{"formula": "Ti2HfVGe2", "sg": "P-4m2", "xc": "HSE06", "formation energy [eV per atom]": -0.53}
{"formula": "cadmium diphosphide (CdP₂)", "sg": "Pna2₁", "case": "(001) in-plane biaxial strain of +2.4%, no out-of-plane cell relaxation", "xc": "PBEsol", "min. optical phonon freq. at Γ (imag. as negative) [cm-1]": 56.87}
{"formula": "Ta₃Cr", "sg": "P4/mmm", "case": "+1% (100) biaxial strain", "xc": "r²SCAN", "min. optical phonon freq. at Γ (imag. as negative) [cm-1]": 89.70}
{"formula": "RuPSe", "sg": "P21/c", "case": "on the lattice of RuAsSe", "xc": "HSE06", "calculated energy gap [eV]": 0.82}
{"formula": "ScNi2Si2", "sg": "I4/mmm", "xc": "PBEsol", "incompressibility [GPa]": 156}
{"formula": "LaAg₄", "sg": "I4/mmm", "xc": "MS-B86bl", "formation energy [eV per atom]": -0.20}
{"formula": "CdAl₄P₄Te", "sg": "R3m", "case": "same cell size and shape as CdAl₄P₄Se", "xc": "r²SCAN", "calculated smallest direct gap [eV]": 1.424}
{"formula": "Cd₆SeTe₅", "sg": "Pmm2", "xc": "PET-MAD-S 1.6 (machine-learned potential)", "direction-averaged lattice contribution to the thermal conductivity at room temperature [W/m·K]": 3.506, "mean phonon thermal conductivity κph at room temperature, excluding phonon-isotope scattering [W/m·K]": 3.549}
{"formula": "CaTi2O4-type magnesium aluminum oxide", "case": "uniaxial [100] strain of +0.75%", "xc": "PBEsol", "elastic strain energy [meV atom⁻¹]": 0.679, "uniaxial stress (tension positive) [GPa]": 3.356}
{"formula": "1T-hafnium disulphide", "case": "+1% (0001) biaxial strain", "xc": "r2SCAN+D3(BJ)", "volume per atom [Å3/atom]": 22.5}
{"formula": "Na₆S₂Se", "sg": "I4/mmm", "xc": "PET-OMat-S (machine-learned potential)", "remark": "without LO-TO splitting", "highest Γ-point phonon frequency [cm-1]": 248}
{"formula": "NiAs-type PtSn", "case": "+0.8% (11-20) biaxial strain", "xc": "HSE06", "calculated energy gap [eV]": 0.00, "measured": "unstrained PtSn (B8_1, P63/mmc): band gap 0 eV (a metal, no gap)"}
{"formula": "LaRu₂GeP", "sg": "I4mm", "case": "+1% (001) biaxial strain", "xc": "HSE06", "calculated energy gap [eV]": 0.00}
{"formula": "Pt₂Zn₂Ga", "sg": "P-3m1", "xc": "r²SCAN", "ρλ product along [001] [10⁻¹⁶ Ω m²]": 11.88}
{"formula": "YGaO₂S", "sg": "P4mm", "xc": "PET-OMAD-S (machine-learned potential)", "incompressibility [GPa]": 109}
{"formula": "Ca₂RhAl₃", "sg": "R-3m", "xc": "HSE06", "calculated energy gap [eV]": 0.00}